Computed values

Compound & System & Method & Remark & ¹¹⁵In nuclear quadrupole coupling constant (C_Q) [MHz] \\
\hline
reduced-density amorphous InGaZnO$_4$ (ρ = 5.53 g cm⁻³) & In atom (bonded to 5 O and 1 H; to 5 O without the defect; 2.04 Å from the defect) at interstitial H (charge -1; as H on metal; nearest metals In at 1.9 Å, In at 2.0 Å, In at 3.6 Å, In at 3.7 Å and In at 3.7 Å) & LAK on r²SCAN geometries & such values missed their lab check, which had only other elements; a learned potential made the glass; usually not the lowest form at this charge & -203 \\